Simulation summary

single NO molecule on freestanding single-layer 1H-MoS2 with a V_MoS6 vacancy complex (one Mo and all six neighbouring S removed), dissociative adsorption, chemisorbed
functional: r2SCAN+rVV10
remark: one such state, which may not be the lowest
max. atomic displacement (sheet): 0.25 Å
M_tot (spin): 1 Bohr magnetons
largest antiparallel atomic moment, magnitude in the PAW sphere: 0.15 Bohr magnetons
magnitude of the largest atomic moment in its PAW sphere: 0.43 Bohr magnetons